Computed values

When Ti2SnO6 (space group Pbcn, #60) is calculated with r2SCAN meta-GGA, the shear modulus μ is 96 GPa and the elastic modulus (E) is 252 GPa.